Calculated properties

Task: estimate the r²SCAN ΔSCF on r²SCAN+rVV10 geometries result for a surface Al atom (bonded to 3 O, and to F of the adsorbate; 0.3 Å above the adsorbate-free surface's top heavy atom) beside intact adsorbed WF6 on clean (0001) face of Al$_{2}$O$_{3}$ in the alpha phase (surface concentration Γ = 0.73 nm⁻²) (remark: its lab check passed, but had no case like this; partly dissociated, with a bond stretched by over 18%; at best metastable, as a reacted form is lower; a bond of the surface opens).
Answer: Al 2p3/2 core-level shift with respect to the substrate line 0.14 eV, initial-state part of BE(Al 2p3/2) − BE(substrate Al 2p3/2) -0.35 eV and Al 2p3/2 core-level shift from the substrate line (final-state part only) 0.49 eV